DFT results

| Crystal | Space group | Method | Calculated band gap [eV] |
|---|---|---|---|
| GaSc2Zn16 | R3m, #160 | r2SCAN meta-GGA | 0.00 |
| CuF6KSr | P312, #149 | HSE06 hybrid DFT | 4.28 |
| CuF8KPd2 | P-1, #2 | HSE06 hybrid DFT | 1.93 |
| SrYAuS3 | Cmcm | r2SCAN meta-GGA | 2.02 |